Computed values

crystal; space group; system; functional; energy of substitution [eV]
Sc2Pd2Sn; P4/mbm; Ga substituting for Sn, 1 in 6; r2SCAN; 0.4
ZrMoN2; Pnma; B substituting for N (next to 3 Mo and 3 Zr), 1 in 16; r2SCAN; 1.4